A Sn-on-Ge substitution (Sn(Ge)) (site 7 of 7) in ordered Ge3.5Si2.5C (No. 160) (sublattice concentration 1/21) was studied in PBEsol, where its substitution energy equals 0.9 eV.

Within HSE06+D3(BJ), an Ag-on-vanadium substitution (Ag(V)) (4-fold site) in beta-vanadium(V) oxide (sublattice concentration 1/8) (remark: doubtful: it includes the strain energy of another functional's geometry) is found to have a substitution energy of 11.0 eV.

Within r²SCAN, Bi substituting for Pb (site 1 of 3) in Pb6Se5Te (P-3m1) (1 in 18) is found to have a substitution energy of 1.3 eV.

An Ag-on-Ta substitution (Ag(Ta)) in rock-salt tantalum carbide (sublattice concentration 1/27) was studied in r²SCAN, where its substitution energy equals 5.6 eV.

A S-on-Se substitution (S(Se)) in Ag2Ba2SeTeF2 (No. 99) (sublattice concentration 1/4) was studied in r²SCAN, where its substitution energy equals 0.1 eV.

Within MS-PBEl, a N-on-C substitution (N(C)) (next to 4 Si) in ordered Ge0.5Si2.5C (No. 156) (sublattice concentration 1/8) (remark: doubtful: it includes the strain energy of another functional's geometry) is found to have a substitution energy of 0.3 eV.

Within PBEsol, Cu substituting for Pd in BaPd2Al3 (P6/mmm) (1 in 12) is found to have a substitution energy of 1.1 eV.

A Na-on-As substitution (Na(As)) in silver(I) arsenate (No. 218) (sublattice concentration 1/4) was studied in r²SCAN+SOC, where its substitution energy equals 5.2 eV.

Within mBEEF, a S-on-Te substitution (S(Te)) (site 5 of 7) in ZnCd5MgTe7 (No. 160) (sublattice concentration 1/21) (remark: doubtful: it includes the strain energy of another functional's geometry) is found to have a substitution energy of -0.4 eV.

Within PBEsol, a Pb-on-Si substitution (Pb(Si)) in ScBaSi (No. 129) (sublattice concentration 1/8) is found to have a substitution energy of 0.2 eV.

Within vdW-DF2, a Sn-on-Al substitution (Sn(Al)) (site 4 of 5) in Al5InAs4Sb2 (No. 156) (sublattice concentration 1/20) is found to have a substitution energy of 1.5 eV.

Sc substituting for Ta in Ta (Im-3m) (1 in 32) was studied in PET-OMat-S (machine-learned potential), where its substitution energy equals 0.9 eV.